First-principles data

Formula & Space group & Theory & Remark & Result & lab value \\
\hline
LaFe3CoB4 & Pc & DFT (r2SCAN) & - & modulus of rigidity (G) 108 GPa; Young's modulus (Y) 266 GPa & - \\
Co$_{2}$BeGe$_{2}$ & I4/mmm, no. 139 & DFT (r2SCAN) & - & bulk elastic modulus 151 GPa & - \\
V2GeC & P63/mmc & DFT (r2SCAN) & - & average volume per atom 11.7 Å^3/atom & - \\
NaMnO(PO$_{4}$) & C2/c, no. 15 & DFT (r2SCAN) & - & E$_{form}$ -2.25 eV/atom & - \\
Cs$_{2}$PtAs$_{2}$ & Cmcm, no. 63 & B3LYP & - & average volume per atom 37.7 Å^3/atom & - \\
BaSm$_{2}$PtO$_{5}$ & P4/mbm, no. 127 & DFT-PBE & - & E$_{form}$ -2.62 eV/atom & - \\
ordered Ba$_{0.75}$Ca$_{0.25}$Se & P$\bar{3}$m1, no. 164 & DFT (r2SCAN) & - & magnetic moment per atom 0.00 μB per atom & - \\
4H-BaCrO$_{3}$ & P6$_{3}$/mmc, no. 194 & DFT (r2SCAN) & - & site magnetic moment (max.) 1.75 Bohr magnetons; net magnetization 0.36 T; unsigned degree of spin polarisation at E$_{F}$ 100 %; magnetic energy difference ΔE = E$_{other}$ − E$_{FM}$ (lowest-energy other order) 4 meV per magnetic atom & - \\
CsCaFeTeSe$_{2}$ & Cmcm, no. 63 & a learned potential, which relaxed it where DFT didn't & - & volume from machine-learning force field relaxation without DFT refinement 34.20 Å^3/atom; E$_{form}$ (relaxed and evaluated with an ML potential) -1.185 eV/atom; energy above hull after MLIP-only relaxation 89 meV/atom & - \\
RbMnCl4 & R-3 & DFT-PBE & - & mass density 2.62 g cm⁻³; energy relative to the most stable decomposition products 13 meV/atom; cohesive energy 3.11 eV/atom & - \\
NiSn$_{3}$ & Cmce, no. 64 & DFT (r2SCAN) & - & average volume per atom 21.3 Å^3/atom & - \\
PbCdF4 & I41/amd & DFT (r2SCAN) & - & magnetic moment per atom 0.00 μB per atom & - \\
SrPd2AuSi2 & Cmmm & DFT (r2SCAN) & - & E$_{form}$ -0.58 eV/atom & - \\
Gd$_{2}$CI & R$\bar{3}$m, no. 166 & DFT (r2SCAN) & - & modulus of rigidity (G) 42.5 GPa; Young's modulus (Y) 105 GPa & - \\
TiCuSi & P$\bar{6}$2m, no. 189 & DFT-PBE & - & E$_{form}$ -0.52 eV/atom & - \\
Nb$_{7}$N$_{12}$ & P$\bar{6}$, no. 174 & DFT (r2SCAN) & - & magnetic moment per atom 0.00 μB per atom & - \\
MnThV$_{2}$O$_{8}$ & I$\bar{4}$m2, no. 119 & r2SCAN+U & - & E$_{form}$ -2.83 eV/atom & - \\
MgTiN2 & Pnma & DFT-PBE & - & average volume per atom 11.7 Å^3/atom & - \\
TlCdVO$_{4}$ & Cc, no. 9 & DFT (LDA) & - & average volume per atom 16.6 Å^3/atom & - \\
lead hexafluorozirconate & Cmme, no. 67 & DFT (r2SCAN) & - & mass density 6.07 g cm⁻³; energy relative to the most stable decomposition products -10 meV/atom; cohesive energy 5.25 eV/atom & density = 5.9 g/cm³ \\
Al$_{5}$C$_{3}$N & P6$_{3}$/mmc, no. 194 & DFT (r2SCAN) & - & mass density 3.08 g cm⁻³; energy relative to the most stable decomposition products 46 meV/atom; cohesive energy 5.55 eV/atom & Al5C3N (P63mc): density = 3.039 g/cm³ (X-ray density, X-ray diffraction) \\
Na$_{3}$ZnMnO$_{5}$ & P2$_{1}$, no. 4 & DFT (r2SCAN) & the magnetic order is undecided & magnetic moment per atom 0.00 μB per atom & - \\
KAg$_{3}$Te$_{2}$ & P$\bar{3}$m1, no. 164 & HSEsol & - & magnetic moment per atom 0.00 μB per atom & - \\
MnCoP$_{2}$ & Pmc2$_{1}$, no. 26 & DFT (r2SCAN) & - & site magnetic moment (max.) 1.79 Bohr magnetons; net magnetization 0.00 T; unsigned degree of spin polarisation at E$_{F}$ 0.0 %; magnetic energy difference ΔE = E$_{other}$ − E$_{FM}$ (lowest-energy other order) -6 meV per magnetic atom & - \\
HoMn$_{6}$GaGe$_{5}$ & Cmm2, no. 35 & DFT (r2SCAN) & - & average volume per atom 15.4 Å^3/atom & - \\
Ag2PtCl6 & R-3 & DD-r2SCANH with spin-orbit coupling & - & DD-r²SCANH direct–fundamental gap difference E$_{g}$,dir − E$_{g}$ 0.11 eV & - \\
Ba$_{3}$CoFeO$_{7}$ & Cm, no. 8 & r2SCAN+U & - & calculated smallest valence-to-conduction band separation at the same k-point 0.83 eV & - \\
calcium selenide & P6$_{3}$/mmc, no. 194 & DFT (r2SCAN) & - & E$_{form}$ -2.17 eV/atom & CaSe (Fm-3m): formation enthalpy = -1.91 eV/atom (298 K) \\
K$_{10}$Pd$_{5}$Cl$_{24}$ & P4/mmm, no. 123 & HSEsol & - & E$_{form}$ -1.40 eV/atom & - \\
HgMn$_{4}$Te$_{4}$ & I4/mmm, no. 139 & DFT (r2SCAN) & - & site magnetic moment (max.) 4.22 Bohr magnetons; net magnetization 0.00 T; magnetic energy difference ΔE = E$_{other}$ − E$_{FM}$ (lowest-energy other order) -323 meV per magnetic atom & - \\
Fe$_{2}$BrF$_{5}$ & Amm2, no. 38 & r2SCAN+U & - & magnetic moment per atom 0.00 μB per atom & - \\
Mn$_{3}$SiC & R$\bar{3}$m, no. 166 & DFT (r2SCAN) & - & average volume per atom 12.1 Å^3/atom & - \\